compound, symmetry, system, method, remark, result, experiment
TaNi, "P4/nmm, tetragonal", +1.5% equibiaxial strain in (001), DFT-r2SCAN, -, "near-Fermi-level density of states (DOS, window half-width ≈ 0.2 eV) 0.517 states/eV per atom; average Fermi velocity 4.561 10⁵ m/s; E_strain 6.115 meV per atom; direction-averaged in-plane stress σip (positive for tension) 4.597 GPa", -
calcium sulphate (CaSO4), "Cmcm, orthorhombic", -, DFT (LDA), -, calculated energy band gap 5.62 eV, -
Ni5PtB6, "Cm, monoclinic", -, DFT-PBEsol, -, cell volume per atom 9.1 Å³/atom, -
Zr4Al, "I4/m, tetragonal", -, DFT-r2SCAN, doubtful, 300 K lattice-scattering resistivity in the basal plane 121.5 μΩ cm; phonon-limited electrical resistivity ρc at 300 K 92.15 μΩ cm; electron-phonon mass enhancement parameter λ 1.192; conduction-electron mean free path at 300 K 1.367 nm, -
MgYPdAg, F-43m, -, DFT (LDA), -, ΔHf -0.56 eV/atom, -
KHI2, I4/mcm, +1.5% biaxial strain in the (001) plane, DFT-HSE06, -, calculated energy band gap 4.65 eV, -
TaRu3Co2, P-6m2, -, r²SCAN+rVV10, -, total magnetic moment per atom 0.67 μ_B/atom, -
LaCr2SiGeC, "P4mm, tetragonal", -, PBEsol+DMFT, -, long-time d-shell moment in the paramagnet (maximum over sites) 0.987 μ_B; largest instantaneous d-electron local moment 2.162 μ_B; mass enhancement m*/m 2.044, -
CaCu2Sn2, "C2/m, monoclinic", -1.5% [001] uniaxial strain, DFT-HSE06, -, cell volume per atom 21.3 Å³/atom, -
VReAs, P4/nmm, -, PET-MAD-S 1.6 (machine-learned potential), -, cell volume per atom 15.4 Å³/atom, -
SrNbNiAs2, I-4m2, -, DFT-r2SCAN, -, ρ_calc 6.200 g/cm³; average distance from each atom to its closest neighbor 2.668 angstrom; a 3.983 angstrom; c lattice constant 13.13 angstrom; mean distance between the niobium site and the 4 closest atoms 2.504 angstrom, -
SrPd5, "P6/mmm, hexagonal", -, DFT-r2SCAN, -, ρ_calc 9.241 g/cm³; average distance from each atom to its closest neighbor 2.766 angstrom; a 5.413 angstrom; c lattice constant 4.388 angstrom; Pd-site bond distance averaged over the first neighbor shell 2.698 angstrom, "density = 9.266 g/cm³ (Cu5Ca type), a = 5.411, c = 4.416 Å (Cu5Ca type, X-ray diffraction)"
AlBN2, "Cm, monoclinic", -0.5% equibiaxial strain in (010), rev-vdW-DF2, -, first-shell Al bond distance (max.) 2.118 angstrom; relative change in the (010) interplanar spacing 0.113 %, -
TiO2, Pna21, +2% uniaxial strain along [010], HISS, -, calculated minimum direct band gap 5.734 eV, "unstrained TiO2 (anatase, I41/amd): smallest direct gap = 3.5 eV"
Al2SnSe, "I-42d, tetragonal", -, DFT-PBEsol, -, C33 74.02 GPa; C44 30.98 GPa; ν_VRH 0.295; isotropic aggregate VP 4.594 km s⁻¹; polycrystalline shear wave velocity 2.478 km s⁻¹; ΘD (elastic) 275.6 K, -
hafnium zirconate (HfZrO4), "Pmn21, orthorhombic", -3% [100] uniaxial strain, DFT-r2SCAN, -, first-shell Hf bond distance (max.) 2.513 angstrom; mean ε_trans 0.778 %, -